Simulation summary

1. HfO2 [Pca21], Mg on Hf's site next to interstitial H, charge -1, C1 symmetry: RPBE at r²SCAN's lattice H-O bond distance at the defect site 0.976 Å, H···O distance from the defect H atom to the nearest acceptor it points toward 2.094 Å
2. amorphous In-Ga-Zn-O (In:Ga:Zn = 1:4:1), O atom (neighbours Ga at 1.84 Å (which has 4 O), Ga at 1.95 Å (5 O), Ga at 2.06 Å (5 O); 3.13 Å from the defect) at an O vacancy (charge 0; the missing O was bonded to 1 In, 1 Ga and 1 Zn; nearest metals Ga at 1.5 Å, In at 1.6 Å, Zn at 2.2 Å, Ga at 3.3 Å and Ga at 3.6 Å): r2SCAN (remark: such values missed their lab check; a learned potential made the glass) ¹⁷O quadrupole coupling C_Q (eQV_zz/h) 4.43 MHz, EFG asymmetry parameter η 0.29
3. tetragonal TiTaN2 [#141], Rh(Ta), ordered alloy: r2SCAN Rh Bader charge 0.07 e, local magnetic moment on Rh 0 Bohr magnetons, defect relaxation volume 4.8 Å³, shortest Rh-N interatomic distance 1.93 Å
4. Al impurity at the coincidence-matched Rh(111)/bilayer-graphene heterointerface, interfacial area of 0.81 nm² per solute, 13:16 surface-cell matching, rotated 13.9°, strains of -1.6% and -1.6% applied to the graphene: rev-vdW-DF2 (remark: not checked against measurements; an idealized interface, with no sites tried inside the graphene) min E_seg vs. substitutional solute in bulk Rh (E_seg < 0: segregation favored) -0.27 eV
5. wurtzite aluminium nitride, Ca(Al)–Zr(Al) center, defect charge of 0: r2SCAN net atomic charge from Bader analysis for one Al atom 4.0 Å from the center of the defect 2.39 e, net atomic charge from Bader analysis for one Al atom 4.2 Å from the center of the defect 2.40 e, net atomic charge from Bader analysis for one N atom 4.2 Å from the center of the defect -2.39 e, average Bader charge of 2 Al atoms 4.5 Å from the defect center 2.40 e, average Bader charge of 2 Al atoms 4.6 Å from the defect center 2.40 e, net atomic charge from Bader analysis for one Al atom 6.2 Å from the center of the defect 2.39 e
6. cleavage of SiH4* into SiH3* + H* on a CoSi2(111) slab terminated by Si and pre-covered by 1.8 PF3 per nm², cell cross-section 1.12 nm^2: r²SCAN+rVV10//rev-vdW-DF2 (remark: the same calculation in rev-vdW-DF2 missed its lab check on clean surfaces' barriers) activation energy from the adsorbed reactant 0.44 eV, reverse reaction barrier with respect to separately adsorbed products 1.67 eV, transition-state energy relative to the gas-phase reactant 0.20 eV
7. NiAl [Pm-3m], Ru-O pair (Ru on Ni's site and O off-centre on a vacant Ni site), CsCl type structure, 108-site supercell, 3.25 Å apart, on lattice sites 2.86 Å apart, sharing 2 host neighbours, O beside 4 Al and 1 Ni: PBEsol on rescaled r²SCAN geometries (remark: not checked against measurements; may include binding to the vacancy beside O) E_bind (> 0 attractive, < 0 repulsive) -0.060 eV
8. low-cristobalite SiO2(101) (single-silanol coverage: 4.9 nm⁻²), band of the Hf-O stretch of O bonded to Hf and O (mixed with the bend of OH bonded to Hf and Si; 2 modes per cell) at the reacting site after the step O-HfCl3* + H2O2 → O-HfCl2(OOH)* + HCl (earlier: HfCl4 binds at O-H and loses Cl as HCl), supercell cross-section 1.6 nm²: rev-vdW-DF2 (remark: such values missed their lab check in r2SCAN+rVV10; the product may have lower forms; less sure, as it couples to atoms that were held) intensity-weighted harmonic frequency ΣI_iω_i/ΣI_i 513 cm^-1
9. MoP [P-6m2], Mg migration by the vacancy mechanism, on Mo's site, paired with a vacancy of Mo, rich limits set by the pure elements or spontaneous vacancies, ignoring other compounds: RPBE on r²SCAN geometries (remark: the same calculation in r2SCAN missed its lab check; a structure wasn't relaxed in its final electronic state; a saddle isn't fully relaxed; diffusion in real samples may be far faster) activation energy of diffusion with equilibrium vacancies, Mo-rich 5.64 eV, activation energy of diffusion with equilibrium vacancies, P-rich 4.39 eV
10. OH/H-terminated Si(100)-(2×1) (one of each per dimer, all OH on the same side of the dimer row), C atom (in CH2; bonded to 2 H, and to 2 Si of the surface) of reacted CH2 (inserted into a surface Si-Si bond), areal coverage of 0.85 per square nanometer: r²SCAN on r²SCAN+rVV10 geometries (remark: the surface is metastable, as it has a lower form; other products may be lower) initial-state Bader charge of C (no core hole) -1.27 e, Bader charge of C with the core hole (hole charge included) -1.66 e, extra electrons in the adsorbate's Bader volumes with the core hole relative to the ground state (overestimate of charge transfer) 0.44
11. surface-bound atomic sulfur on platinum (111), S coverage 2.1 atoms/nm², lowest-energy site: RPBE on rescaled rev-vdW-DF2 geometries (remark: the same calculation in rev-vdW-DF2 missed its lab check on pure metals) binding energy of S on the surface with respect to gaseous H2S − H2 (negative when exothermic) -1.55 eV
12. amorphous gallium zinc oxide with an atomic Ga:Zn ratio of 2:1, O atom (bonded to 2 Ga and 1 Zn; 3.12 Å from the defect) at an O vacancy holding one H (charge +1; as H on metal; the missing O was bonded to 3 Ga; nearest metals Ga at 1.8 Å, Ga at 1.9 Å, Ga at 2.8 Å, Ga at 3.5 Å and Ga at 3.7 Å): r2SCAN (remark: not checked against measurements; a learned potential made the glass; includes a lasting rearrangement of the glass; without the cell's charged background, about 0.2 eV higher per unit of positive charge; with the core hole its sign may differ) O 1s binding energy shift in the initial-state approximation, relative to the O mean in the pristine film 0.41 eV, initial-state O 1s core-level shift (CLS) from the same atom's binding energy in the pristine structure 0.14 eV